We ran harmonic transition-state theory on r²SCAN+rVV10//rev-vdW-DF2 on the reaction Ru(PhEt)(chd)* + O* → Ru(cyclo[CH2CHCHCHCHCH])(PhEt)* + OH* on Ru(10-11) (PhEt: ethylbenzene, chd: 1,3-cyclohexadiene) (remark: the same calculation in rev-vdW-DF2 missed its lab check on barriers; an adsorbed state has a lower form, perhaps behind a barrier; a lower path, on which other bonds change too, may exist) and found that its log10 of the forward reaction rate per site in s⁻¹ at unit coverages and 200 °C is -7.9, its log10 of the forward reaction rate per site in s⁻¹ at unit coverages and 300 °C is -4.2 and its log10 of the forward reaction rate per site in s⁻¹ at unit coverages and 400 °C is -1.6.